{"formula": "NbCrCo", "sg": "Amm2", "case": "Nb_Co^× (next to 4 Co, 2 Cr and 6 Nb), 36-atom cell", "xc": "HISS", "electronic density of states near the Fermi level (within about 0.4 eV) [states/eV per atom]": 0.687}
{"formula": "Sc2Ir2O7", "sg": "Fd-3m", "xc": "DFT-HSE06", "remark": "doubtful: the cell isn't fully relaxed", "electronic density of states near the Fermi level (within about 0.4 eV) [states/eV per atom]": 0.356}